Calculated properties

Formula & System & Theory & Remark & Result \\
\hline
clean molybdenum (110) surface & reaction Mo(NtBu)2(NMe2)2 → Mo(NtBu)(NMe2)2* + NtBu* (Mo(NtBu)2(NMe2)2 = bis(tert-butylimido)bis(dimethylamido)molybdenum) at a full inhibitor layer of butylphosphonic acid (bound by BuPO3H2 → PC4H10O3* + ½ H2; 5.9 per nm²), surface cell area 1.54 nm², p = 10 Pa & transition-state theory on rev-vdW-DF2//r2SCAN+rVV10 & not checked against measurements; a structure isn't fully relaxed; a surface atom is drawn up, over an unknown barrier; from a constrained structure, not a true saddle; its electronic state is in doubt; with estimated vibrations & log10(k/s⁻¹) from the adsorbed state at 250 °C -64.2 \\
Lu-doped wurtzite AlN with Lu on 33.3% of cation sites & (0001) film, +1% epitaxial strain, one Al32Lu16N48 SQS supercell, single-domain state & DFT (PBEsol) & not checked against measurements & piezoelectric stress constant e33 2.56 C m⁻²; piezoelectric stress constant e31 -0.74 C m⁻²; piezoelectric stress constant e15 -0.24 C m⁻²; effective e31 of a clamped film -2.38 C m⁻² \\